With PBE+D3(BJ), we obtain for WReSe3Te (Imm2) a ΔHf of -0.2 eV atom⁻¹.
With r²SCAN, we obtain for ZrWO5 (I4mm) a ΔHf of -2.7 eV atom⁻¹.